First-principles data

[r2SCAN (on a learned potential's structure, mesh ang: 32)] a Σ3 twist (110) grain boundary in Mo with S for its roomy atom: segregation energy per defect = -0.98 eV, γGB = -0.0400 J/m^2
[r2SCAN] a Σ13(320) grain boundary in Cu with S in hole 1 and S for its roomy atom: segregation energy per defect = -1.10 eV, excess volume ΔV/A = 1.84 Å